Simulation summary

SnGeTe2, sheet, two layers, turned 180°, Sn over Ge by rev-vdW-DF2 (remark: doubtful) → workfunction 5.04 eV
Co2AsTe2, ultrathin sheet, bilayer, parallel stacking, Te over Te by rVV10 → workfunction 4.75 eV
Mn2SSe2, ultrathin sheet, double layer, interlayer rotation 180°, Se at the S top site by r2SCAN meta-GGA → workfunction 5.68 eV
ZnSnO3, sheet, two layers, parallel, O over a deeper O by DFT-LDA (remark: doubtful) → workfunction 5.78 eV
Ni3GeTe2, ultrathin sheet, double layer, interlayer rotation 180°, Te at the Ge top site by r2SCAN+rVV10 → workfunction 4.41 eV
Ni2SnTe2, ultrathin sheet, double layer, interlayer rotation 180°, Te at the Ni top site by HSE06+D3(BJ) → workfunction 5.17 eV
HfBiTe, ultrathin sheet by r2SCAN meta-GGA → workfunction 4.68 eV
Ge2SeTe, ultrathin sheet, double layer, interlayer rotation 180°, Se at the Te top site by DFT-LDA (remark: doubtful) → workfunction 3.89 eV
TaSe2, ultrathin sheet, 180°-twisted bilayer, Se-on-Se stacking by DFT-LDA → workfunction 4.98 eV
Ti2PSe2, ultrathin sheet, double layer, interlayer rotation 180°, Se at the P top site by HSE06+D3(BJ) → workfunction 5.35 eV
TaNbCSe2, sheet, two layers, parallel, Se over Nb by DFT-LDA (remark: doubtful) → workfunction 5.27 eV